Calculated properties

- Dy3AsS2 [Immm]: DFT (r2SCAN) modulus of rigidity 57 GPa, E 143 GPa
- AgZn2BO4 [I-42m, no. 121]: DFT (r2SCAN) ΔHf -1.63 eV atom⁻¹
- CaBePH [P3m1, no. 156]: derived from diffusion Monte Carlo on cohesion (with LDA's fixed nodes) and from the RPA on formation and cohesion (on r²SCAN's orbitals) RPA underbinding in the cohesive energy 0.10 eV atom⁻¹
- Fe-Ga compound FeGa [R-3m, no. 166]: PBEsol+DMFT at 600 K with a fixed double counting, paramagnetic calculated paramagnetic-phase band gap from dynamical mean-field theory 0.0 eV, largest instantaneous local magnetic moment along one axis from DMFT 2.25 μB, largest PM-state long-lived site magnetic moment along one axis calculated with DMFT 1.65 μB
- Li2Pt [P6/mmm], (11-20) surface: DFT (r2SCAN) E_surf 0.89 J/m²
- SrNi2P4 [Fddd]: DFT (r2SCAN) total magnetic moment per atom 0.00 Bohr magnetons per atom
- aluminum chromium sulfide (AlCr2S4) [Fd-3m, no. 227]: DFT (r2SCAN) (remark: the magnetic order is undecided) highest magnetic moment on any atom 3.08 μB, magnetic polarization J 0.63 T, magnitude of the spin polarisation of the Fermi-level density of states 85 %, E(lowest non-FM order) − E(FM) 1 meV per magnetic atom
- SiC4H8Br4 [P-421c, no. 114]: hybrid DFT (HSE06) calculated Eg^dir 5.54 eV
- (0001)-oriented K3YSb2O6 surface [P-3m1, no. 164]: DFT (r2SCAN) (remark: may be polar) E_surf 0.55 J/m²
- Cr-Ir compound CrIr3 [Pm-3m, no. 221]: DFT (r2SCAN) modulus of rigidity 219 GPa, E 533 GPa
- Y2CSe [R-3m, no. 166]: hybrid DFT (HSE06) calculated Eg^dir 0.85 eV
- BaYCuFeO5 [P4mm], element: Fe: PBEsol+U+V average linear-response Hubbard U 6.24 eV, average intersite interaction V with the ligands from linear-response theory 1.30 eV, d-state share of the valence band edge calculated with PBEsol+U+V 13 %
- Ga2GeTe [I-42d, no. 122]: DFT (r2SCAN) density ρ 5.32 g/cm^3, decomposition energy (negative if stable) -19 meV/atom, cohesive energy per atom 3.20 eV atom⁻¹
- RbMgBr3 [P63/mmc], (21-30) surface: r²SCAN+rVV10 E_surf 0.22 J/m²
- Li-Pd compound Li2Pd [P6/mmm, no. 191]: the RPA on formation and cohesion (on r²SCAN's orbitals) RPA cohesive energy 2.49 eV atom⁻¹, formation energy in the random phase approximation -0.34 eV atom⁻¹
- Ge3Te4 [R-3m, no. 166]: r²SCAN+rVV10 ΔHf -0.03 eV atom⁻¹
- In2GeTe [I-42d, no. 122]: GW (G0W0@HSE06) calculated energy gap 0.49 eV
- silver aluminum tin telluride (AgAlSnTe4) [I-4, no. 82]: r²SCAN+rVV10 total magnetic moment per atom 0.00 Bohr magnetons per atom
- Pb5Bi2S8 [P-3m1]: r²SCAN+rVV10 volume per atom 26.2 Å^3/atom
- thorium lead carbide (Th3PbC2) [P63/mmc, no. 194]: DFT (r2SCAN) density ρ 10.82 g/cm^3, decomposition energy (negative if stable) -8 meV/atom, cohesive energy per atom 6.48 eV atom⁻¹, DOS at the Fermi level 0.46 per eV per atom
- Na2ZrGe2O7 [P-1, no. 2]: DFT (r2SCAN) density ρ 4.06 g/cm^3, decomposition energy (negative if stable) -6 meV/atom, cohesive energy per atom 5.34 eV atom⁻¹
- barium tungsten nitride (Ba3WN3) [P63/m, no. 176]: r²SCAN+DMFT at 600 K relative DMFT spectral weight of the magnetic ions at the poorer gap edge (taken as 0 for no gap or a gap set by a wide band) 0.00 %
- calcium magnesium mercury sulfide (Ca2MgHgS4) [I-42m, no. 121]: G0W0@HSE06 smallest direct quasiparticle gap from G0W0 on top of HSE06 3.89 eV, smallest vertical gap relative to the band gap Eg, both from HSE06-based G₀W₀ 0.07 eV
- cesium magnesium fluoride (Cs3Mg2F7) [I4/mmm, no. 139]: DFT (r2SCAN) density ρ 4.76 g/cm^3, decomposition energy (negative if stable) 27 meV/atom, cohesive energy per atom 4.36 eV atom⁻¹